DFT results

tetragonal Mn2Cu9Sb [P4/mmm], at 1.5 GPa by PBEsol => magnetization M 0.69 μ_B/atom
trigonal HfVSnS6 [P3m1], spins ferromagnetic by rev-vdW-DF2 => magnetization M 0.11 μ_B/atom
monoclinic CrMnSe4 [C2/m] by HSE06 => magnetization M 0.88 μ_B/atom
tetragonal VHfS4 [I-4], spins ferromagnetic by HSE06 => magnetization M 0.17 μ_B/atom